At the DFT-HSE06 level, a (001)-oriented film of SnNi₅As₂ (ca. 11 Å thick, in the ordered crystal's own setting) shows a computed VBM–CBM gap of 0.0 eV.
At the DFT-r2SCAN level, the tetragonal Cu₂Mg₂Ca(1 0 0) surface in I4/mmm, No. 139 (8.3 Å slab) (remark: doubtful) shows a density of electronic states g(E) within roughly 0.2 eV on either side of the Fermi level of 0.504 states/eV per atom.
At the DFT-PBEsol level, the hexagonal Pt₂SrSi(11-20) surface in P6₂22, No. 180 (10.3 Å slab) shows an E_vac − E_F of 3.8 eV.
At the DFT-HSE06 level, the tetragonal Au₂YMg(1 1 0) surface in P4/mmm, No. 123 (9.6 Å slab) (remark: doubtful) shows a density of electronic states g(E) within roughly 0.2 eV on either side of the Fermi level of 0.418 states/eV per atom.
At the DFT-r2SCAN level, orthorhombic MoZr₅Hf₂C₄N₄ in Fmm2, No. 42 (two solute atoms near each other) (remark: doubtful: the reference from which the result counts may be unsound) shows an E(pair) − E(isolated defects) of 0.527 eV.
According to DFT-HSE06, the (100) surface of TbAgTe2 in P-421m (13.9 Å film) (remark: not the ground state) has an IP of 5.8 eV.
According to HISS, rhombohedral Cu₃NiCo in R3m, No. 160 has a density of electronic states g(E) within roughly 0.2 eV on either side of the Fermi level of 0.274 states/eV per atom, a spin polarization ratio near the Fermi energy of -26.64 % and a highest spin magnetic moment among all atomic sites of 2.123 μ_B.
According to PET-OMat-S (machine-learned potential), a neutral Zn vacancy defect (next to 4 Te) in trigonal Zn₃CdS₂Te₂ in P3m1, No. 156 (32-atom supercell, elemental reference states) has a formation energy of 1.9 eV.
At the DFT-HSE06 level, the orthorhombic NiPt₂Ti₃Si₃(1 0 0) surface in Imm2, No. 44 (8.1 Å slab) shows a computed smallest valence-to-conduction band gap at the same k-point of 0.247 eV.
According to DFT-PBEsol, monoclinic Al₈GaInN₄P₆ in Cm, No. 8 has a formation energy referenced to the R3m phases of InAl₄N₂P₃ and GaAl₄N₂P₃ of -4.710 meV/atom.
According to DFT-HSE06, a (110)-oriented film of Zn₃YCa₂ (slab thickness of about 8 Å) has an E_vac − E_F of 3.3 eV.
At the DFT-PBEsol level, the hexagonal Cd₃S₂Se(10-10) surface in P6₃mc, No. 186 (3.6 Å slab) shows an IP of 5.6 eV.
At the PBEsol+DMFT level, tetragonal CoLaSi₃ in I4mm, No. 107 shows a highest long-lived on-site d-electron moment in the paramagnetic (PM) phase of 0.060 μ_B and a max. instantaneous d moment of 1.341 μ_B.
According to DFT-PBEsol, Rb2WClI5 in I4mm has a formation enthalpy of -0.9 eV per atom.
According to PET-OMat-S (machine-learned potential), orthorhombic Mn₂CaC₂ in Fddd, No. 70 has a Hill shear modulus of 74.14 GPa, an aggregate Young's modulus Y (VRH) of 194.5 GPa, an ω_max(Γ) of the simulation cell of 687.3 cm^-1, a Poisson's ratio from the Hill-averaged bulk and shear moduli of 0.312, a longitudinal sound velocity v_l (polycrystalline) of 7.402 km s⁻¹ and a transverse sound velocity v_t of the polycrystalline aggregate of 3.871 km s⁻¹.
At the MACE-MPA-0 (machine-learned potential) level, neutral Rh on the Ni site in orthorhombic NiRhIrHf in Pmmm, No. 47 (32-atom supercell, elemental reference states) shows a formation energy of -0.2 eV.
According to SevenNet-0 (machine-learned potential), monoclinic Pt₂RhGe₄ in C2/m, No. 12 has a Hill shear modulus of 24.90 GPa, an aggregate Young's modulus Y (VRH) of 69.62 GPa, a Poisson's ratio from the Hill-averaged bulk and shear moduli of 0.398, a longitudinal sound velocity v_l (polycrystalline) of 3.669 km s⁻¹, a transverse sound velocity v_t of the polycrystalline aggregate of 1.510 km s⁻¹ and an elastic Debye temperature θ_D of 197.8 K.
According to MACE-MPA-0 (machine-learned potential), tetragonal ordered PbS₀.₆Se₀.₄ in I4/mmm, No. 139 (remark: without LO-TO splitting) has a maximum zone-center phonon frequency (no LO-TO splitting) of 239 cm^-1.
At the DFT-HSE06 level, trigonal SnFe₂Sr₂BaO₉ in P-3m1, No. 164 shows a formation enthalpy of -2.1 eV per atom.
According to DFT-PBEsol, the tetragonal NiPt₂Mg(1 0 0) surface in I4/mmm, No. 139 (5.9 Å slab) has a magnetic moment of 0.2 Bohr magnetons per atom.
At the DFT-HSE06 level, neutral Nb on the Ni site in cubic NiNb₃ in Pm-3n, No. 223 (32-site supercell) shows a density of electronic states g(E) within roughly 0.4 eV on either side of the Fermi level of 0.758 states/eV per atom.
At the DFT-PBEsol level, orthorhombic NiCoYbSi₂ in F222, No. 22 shows a spin polarization ratio near the Fermi energy of 0.80 %, a highest spin magnetic moment among all atomic sites of 0.077 μ_B and a formation energy referenced to the I4/mmm phases of YbNi₂Si₂ and YbCo₂Si₂ of 18.31 meV/atom.
At the EAM (force field) level, Pt2PdNi4 in R3m shows a Hill shear modulus of 56.51 GPa, an aggregate Young's modulus Y (VRH) of 152.7 GPa, an elastic stiffness constant C11 of 255.7 GPa, an elastic stiffness constant C12 of 134.0 GPa, an elastic stiffness constant C13 of 119.1 GPa and an elastic stiffness constant C33 of 281.0 GPa.
At the r2SCAN+rVV10 level, Bi substituting for Te (site 4 of 4) in SiSb4Te7 in P-3m1 (1 in 28) shows a cell parameter a of 4.237 Å, a unit-cell parameter c of 24.01 Å, a ⟨d_NN⟩ (dopant site, 6-fold coordination) of 3.039 Å and an atomic volume change ΔΩ/Ω_0 of -0.817 %.
According to DFT-HSE06, the orthorhombic Ru₂LaGeN(1 0 0) surface in Cmcm, No. 63 (7.9 Å slab) has an E_vac − E_F of 3.7 eV.
According to DFT (LDA), the monoclinic SnGa₃Pd(0 1 0) surface in P2₁/m, No. 11 (5.8 Å slab) (remark: doubtful: it includes the strain energy of another functional's geometry) has a γ_surf of 0.9 J m⁻².
According to DFT-r2SCAN, the monoclinic FeF₂(1 1 0) surface in C2/m, No. 12 (6.5 Å slab) (remark: not the ground state; doubtful: it includes the strain energy of another functional's geometry) has a γ_surf of 0.5 J m⁻².
At the DFT (LDA) level, a neutral Al vacancy defect (site 3 of 3) in tetragonal Al₆Ag in I4/mmm, No. 139 (35-site supercell) shows a density of electronic states g(E) within roughly 0.4 eV on either side of the Fermi level of 0.332 states/eV per atom.
At the DFT-r2SCAN level, tetragonal AlTiLaGe₂ in I-4m2, No. 119 shows a computed VBM–CBM gap of 0.0 eV.
According to DFT-r2SCAN, the hexagonal AlV₄C₂P(11-20) surface in P-6m2, No. 187 (5.9 Å slab) has a ⟨d_NN⟩ of 2.087 Å, a slab thickness between the outermost nuclei of 5.231 Å and a minimum interatomic distance of 1.925 Å.
At the DFT-r2SCAN level, a substitutional Cd impurity at the In site in tetragonal InPd₂Yb₂ in P4/mbm, No. 127 (1 of 6 replaced) (remark: doubtful: the average over energy may be far from the value at the Fermi level itself, and can even change the other way) shows a density of electronic states g(E) within roughly 0.4 eV on either side of the Fermi level of 5.165 states/eV per atom.
At the DFT-HSE06 level, orthorhombic MnWTa₂ in Pmma, No. 51 shows an elastic Debye temperature θ_D of 359.5 K.